Calculated properties

We ran HSE on hcp Ta (space group P63/mmc) and found that its density of states within about 0.2 eV of the Fermi level is 1.030 states/eV per atom. We ran GGA-PBEsol on GdNSc2Zn (space group P4/mmm) (external pressure of 2.5 GPa) and found that its density of states within about 0.2 eV of the Fermi level is 0.772 states/eV per atom, its spin polarisation near the Fermi level is -23.42 % and its largest spin moment on one atom is 6.936 μB. We ran GGA-PBEsol on Co5Ni3Pt2 (space group Amm2) (+4.5% shear strain between [010] and [001]) and found that its density of states within about 0.2 eV of the Fermi level is 1.027 states/eV per atom, its spin polarisation near the Fermi level is -67.78 %, its largest spin moment on one atom is 1.813 μB, its energy relative to the unstrained cell is 8.033 meV/atom and its shear stress is 4.935 GPa. When Ti5Fe4Ni (space group P4/mmm) is calculated with HSE, the density of states within about 0.2 eV of the Fermi level is 0.405 states/eV per atom. When PdTe5 (space group C2/m) (+2% biaxial (001) strain at constant perpendicular cell length) is calculated with rSCAN, the density of states within about 0.2 eV of the Fermi level is 0.124 states/eV per atom. We ran GGA-PBEsol on AlCuNi (space group Imma) and found that its density of states within about 0.2 eV of the Fermi level is 0.482 states/eV per atom. When Cu3Au-type InNi3 (+5.4% [110]/[001] shear strain) is calculated with TPSS, the density of states within about 0.2 eV of the Fermi level is 0.881 states/eV per atom, the mean Fermi velocity is 2.568 10⁵ m/s, the spin polarisation near the Fermi level is -57.65 %, the largest spin moment on one atom is 0.277 μB, the energy relative to the unstrained cell is 12.82 meV/atom and the shear stress is 6.021 GPa. We ran r²SCAN on Ni5Ru (space group Amm2) (ε_biax = +1.2% in the (010) plane) and found that its density of states within about 0.2 eV of the Fermi level is 1.213 states/eV per atom, its spin polarisation near the Fermi level is -57.50 % and its largest spin moment on one atom is 1.042 μB. When a sheet of Ge2S3Te (+1.6% biaxial strain in its plane) is calculated with DFT-LDA, the density of states within about 0.2 eV of the Fermi level is 0.243 states/eV per atom. We ran r2SCAN-L on La3MgRu (space group Pm-3m) (constrained to the MgLa3Fe lattice) and found that its density of states within about 0.2 eV of the Fermi level is 0.989 states/eV per atom. When Au3O4P (space group P-43m) is calculated with PBEsol+D3(BJ), the density of states within about 0.2 eV of the Fermi level is 0.286 states/eV per atom. We ran r2SCAN-L on Nb3Cu (space group Pm-3n) and found that its density of states within about 0.2 eV of the Fermi level is 1.403 states/eV per atom. When Al3Mo2Cu (space group P4/mmm) (-1% biaxial strain in the (001) plane) is calculated with r2SCAN+D3(BJ)-ATM, the density of states within about 0.2 eV of the Fermi level is 0.494 states/eV per atom, the energy relative to the unstrained cell is 2.297 meV/atom and the mean in-plane stress, positive in tension is -2.672 GPa. We ran r2SCAN+rVV10 on CuSb2Te4 (space group P3m1) (constrained to the Sb2AgTe4 lattice) and found that its density of states within about 0.2 eV of the Fermi level is 0.450 states/eV per atom. When N5Ta4 (space group I4/m) (-4.5% strain along [100], no Poisson relaxation) is calculated with SCAN+rVV10, the density of states within about 0.2 eV of the Fermi level is 0.149 states/eV per atom. We ran r²SCAN on CoCu3Ti4 (space group I4mm) and found that its density of states within about 0.2 eV of the Fermi level is 0.791 states/eV per atom. We ran r²SCAN on Cd3In4 (space group R-3m) (external pressure of 1.5 GPa) and found that its density of states within about 0.2 eV of the Fermi level is 0.398 states/eV per atom. When NPdSSc (space group P4/mmm) is calculated with r²SCAN, the density of states within about 0.2 eV of the Fermi level is 0.249 states/eV per atom and the mean Fermi velocity is 8.750 10⁵ m/s. When ScCuAl4Ge2 (space group R-3m) is calculated with GGA-PBEsol, the density of states within about 0.2 eV of the Fermi level is 0.199 states/eV per atom, the shear modulus (Hill average) is 56.31 GPa, the Young's modulus (Hill average) is 139.7 GPa, the elastic constant C11 is 170.3 GPa, the elastic constant C12 is 64.03 GPa and the elastic constant C13 is 45.45 GPa. We ran r²SCAN on GeRh2SiSr2 (space group P4mm) (-3% biaxial (001) strain at constant perpendicular cell length) and found that its density of states within about 0.2 eV of the Fermi level is 0.474 states/eV per atom and its mean in-plane stress, positive in tension is -5.620 GPa. We ran r2SCAN+D3(BJ) on Nb2NiS4Se2 (space group C2/m) (+1.2% [001]/[010] shear strain) and found that its density of states within about 0.2 eV of the Fermi level is 0.175 states/eV per atom, its energy relative to the unstrained cell is 0.204 meV/atom and its shear stress is 0.276 GPa. When CuFS (space group C2/m) is calculated with r²SCAN, the density of states within about 0.2 eV of the Fermi level is 0.438 states/eV per atom. When FeMn3Ti4 (space group P4/mmm) (ε_biax = +2% in the (100) plane) is calculated with r²SCAN, the density of states within about 0.2 eV of the Fermi level is 0.983 states/eV per atom and the mean in-plane stress, positive in tension is 7.312 GPa. When Pd2PtV3 (space group P4/mmm) (uniaxially strained by +0.8% along [110]) is calculated with r²SCAN, the density of states within about 0.2 eV of the Fermi level is 0.800 states/eV per atom, the energy relative to the unstrained cell is 0.472 meV/atom and the uniaxial stress, positive in tension is 1.336 GPa. We ran rSCAN on MoNb2Ti (space group P4/mmm) (constrained to the Nb2WMo lattice) and found that its density of states within about 0.2 eV of the Fermi level is 1.274 states/eV per atom and its mean Fermi velocity is 4.067 10⁵ m/s. We ran HSE on Ag2CuK2PdS4 (space group Cm) (constrained to the K2Na2CuPdS4 lattice) (remark: doubtful: a control may not isolate what it is meant to, or may not be quite as described) and found that its density of states within about 0.2 eV of the Fermi level is 0.196 states/eV per atom. We ran GGA-PBEsol on Ce2O3 (space group P-3m1) (-4.5% biaxial strain in the (11-20) plane) (remark: doubtful) and found that its density of states within about 0.2 eV of the Fermi level is 1.607 states/eV per atom. We ran HISS on Co2La6Pd (space group P-31m) and found that its density of states within about 0.2 eV of the Fermi level is 0.713 states/eV per atom. We ran TASK on Ru3Si (space group Fm-3m) and found that its density of states within about 0.2 eV of the Fermi level is 0.816 states/eV per atom, its mean Fermi velocity is 2.824 10⁵ m/s, its spin polarisation near the Fermi level is 34.39 % and its largest spin moment on one atom is 1.891 μB. When RuCu3Al6 (space group P3m1) (+1.2% shear strain between [1-100] and [0001]) is calculated with r²SCAN, the density of states within about 0.2 eV of the Fermi level is 0.194 states/eV per atom, the energy relative to the unstrained cell is 0.528 meV/atom and the shear stress is 0.947 GPa. When As2EuLaPd2 (space group P-3m1) is calculated with GGA-PBEsol, the density of states within about 0.2 eV of the Fermi level is 1.747 states/eV per atom, the spin polarisation near the Fermi level is 86.38 % and the largest spin moment on one atom is 6.439 μB. When As2Hf3Sc (space group P-4m2) is calculated with r²SCAN, the density of states within about 0.2 eV of the Fermi level is 0.685 states/eV per atom.